Calculated properties

MnIr2Zn in Fm-3m was studied in r²SCAN, where its largest local moment equals 3.49 μ_B, its spontaneous magnetization equals 0.00 T, its absolute DOS spin polarization at EF equals 0.0 % and its energy of the lowest non-ferromagnetic order relative to the ferromagnetic state equals -126.1 meV per magnetic atom.
Within r²SCAN, In2CaP2 in R-3m, rhombohedral is found to have a net magnetization of 0.00 μB per atom.
FeRbO2 in Ima2, orthorhombic was studied in r2SCAN linear response, Monte Carlo, where its Néel temperature from linear-response theory equals 1047 K.
SnRb in C2/c, monoclinic was studied in HSE, where its calculated smallest direct band-gap energy Eg,dir equals 1.35 eV.
Cs2Co2O5 in R32 was studied in r2SCAN+U, where its largest local moment equals 2.79 μ_B and its spontaneous magnetization equals 0.00 T.
Cs2As4O7 in C2 was studied in r²SCAN, where its position of the strongest Raman peak above 50 cm⁻¹ equals 832 cm^-1, its Raman scattering efficiency of the strongest peak above 50 cm⁻¹ equals 70.5 10⁻⁹ per cm and steradian, its Raman efficiency summed over all non-longitudinal modes above 50 cm⁻¹ equals 500.7 10⁻⁹ per cm and steradian, its area of the strongest Raman peak normalized to the total area above 50 cm⁻¹ (LO phonons omitted) equals 14 % and its ω_max(Γ) without LO-TO splitting equals 832 cm^-1.
Within HSE06+D3, CdHfBr6 in R-3 is found to have a calculated band gap of 3.26 eV.
Within r2SCAN linear response, AlFeBi2O6 in R3, rhombohedral (transition: Néel) is found to have a Weiss constant θ from linear-response Jij of -86 K.
PtF3 in R-3 was studied in HSE, where its calculated smallest direct band-gap energy Eg,dir equals 2.79 eV.
Within r²SCAN, OsSrKO4 in P4/nmm, tetragonal is found to have a net magnetization of 0.00 μB per atom.
YTiO2N in P212121 was studied in HSE06+D3, where its net magnetization equals 0.00 μB per atom.
Within GGA-PBE, VKTe2 in P21/m, monoclinic is found to have a density ρ of 4.84 g cm⁻³ and a cohesive energy Ec of 3.37 eV per atom.